First-principles data

2H-MoTe2 [P63/mmc], Ti on Mo's site; r2SCAN+rVV10; shortest Ti–Te bond length, q = -1 2.73 Å; magnitude of the Ti displacement from its lattice site for defect charge -1 0.02 Å